crystal; space group; system; theory; remark; result
V3Ru; Fm-3m; (110) surface, 4.2 Å film; HISS; doubtful; density of states within about 0.2 eV of the Fermi level 0.662 states/eV per atom
ScAu2Si; Cmcm; (110) surface, 11.1 Å film; DFT-HSE06; doubtful: it includes the strain energy of another functional's geometry; surface energy 1.49 J/m²